Simulation summary

1. CuSn3 [C2/m]: r2SCAN (remark: doubtful: it includes the strain energy of another functional's geometry) structural energy difference relative to the P63/mmc form -77.65 meV atom⁻¹
2. WO2 [R3m]: rev-vdW-DF2 structural energy difference relative to the P63/mmc form -0.83 meV atom⁻¹
3. cubic SrTiO3 [Pm-3m]: SCAN (remark: doubtful: it includes the strain energy of another functional's geometry) structural energy difference relative to the P63/mmc form -47.34 meV atom⁻¹
4. SrMg2 [I4/mmm]: PET-OMAD-S (machine-learned potential) structural energy difference relative to the P63/mmc form 80.51 meV atom⁻¹
5. C [R-3m], relaxed from R-3m polymorph 1: AIREBO (force field) (remark: doubtful: it includes the strain energy of another functional's geometry) structural energy difference relative to the P63/mmc form 0.84 meV atom⁻¹
6. Ag [R-3m]: revPBE (remark: doubtful: it includes the strain energy of another functional's geometry) structural energy difference relative to the P63/mmc form 0.73 meV atom⁻¹
7. NiAs [Cmc2_1]: PET-OMat-S (machine-learned potential) structural energy difference relative to the P63/mmc form 0.00 meV atom⁻¹
8. CuSe [P4/nmm]: MACE-MPA-0 (machine-learned potential) (remark: doubtful: it includes the strain energy of another functional's geometry) structural energy difference relative to the P63/mmc form 61.73 meV atom⁻¹
9. cubic BaZrO3, P4mm before relaxation: PBEsol structural energy difference relative to the P63/mmc form -65.00 meV atom⁻¹
10. beta-Sn [I4_1/amd]: SevenNet-l3i5 (machine-learned potential) structural energy difference relative to the P63/mmc form 38.16 meV atom⁻¹
11. TiGe [P6_3/mmc], wurtzite-type initial configuration: PET-OMAD-S (machine-learned potential) structural energy difference relative to the P63/mmc form 0.00 meV atom⁻¹
12. BN [P-6m2]: r²SCAN+rVV10 structural energy difference relative to the P63/mmc form -2.74 meV atom⁻¹
13. MgZn [P-6m2]: LDA (remark: doubtful: it includes the strain energy of another functional's geometry) structural energy difference relative to the P63/mmc form 91.58 meV atom⁻¹
14. CuBr-IV: LDA structural energy difference relative to the P63/mmc form -53.67 meV atom⁻¹
15. WC-type MoN: PET-OMAD-S (machine-learned potential) (remark: doubtful: it includes the strain energy of another functional's geometry) structural energy difference relative to the P63/mmc form 80.07 meV atom⁻¹
16. InS [F-43m]: PBEsol (remark: doubtful: it includes the strain energy of another functional's geometry) structural energy difference relative to the P63/mmc form 290.2 meV atom⁻¹